Task: estimate the r2SCAN result for V_O with added H near the a-Al2O3/a-InGaZnO4 interface (1.6 Å from interface 2 on the amorphous InGaZnO4 side) (remark: one site in one model; the passivant doesn't stay bonded at the defect; its depth differs with its charge; this method missed its lab check).
Answer: O–H bond length in charge state +3 0.984 angstrom, harmonic O-H bond-stretching frequency, q = +3 3367 1/cm, anharmonically corrected O-H stretching frequency, q = +3 3093 1/cm, harmonic O-D stretch wavenumber at charge state +3 2451 1/cm and ν_anh(O-D), charge +3 2307 1/cm

Task: estimate the r2SCAN result for an O vacancy with added H near the interface of amorphous Al2O3 on amorphous InGa3Zn2O8 (2.0 Å into the amorphous Al2O3 from interface 1) (remark: one site in one model; the passivant doesn't stay bonded at the defect; this method missed its lab check).
Answer: O–H bond length in charge state +3 0.967 angstrom, harmonic O-H bond-stretching frequency, q = +3 3672 1/cm, anharmonically corrected O-H stretching frequency, q = +3 3456 1/cm, harmonic O-D stretch wavenumber at charge state +3 2673 1/cm and ν_anh(O-D), charge +3 2559 1/cm